| crystal | system | method | remark | reaction barrier from the adsorbed state [eV] | transition-state energy relative to the separated reactants [eV] |
|---|---|---|---|---|---|
| methylated amorphous SiO2 (a model of SiOCH), with 2.8 Si-CH3 and 1.4 OH per nm² | reaction O-H* + AlEt3 → O-AlEt2* + C2H6 (AlEt3 = triethylaluminium), 1.45 nm² cell | r2SCAN+rVV10 | this method missed its lab check on barriers; one patch of a glass that a learned potential made; the slab may have a lower form | 0.31 | -0.79 |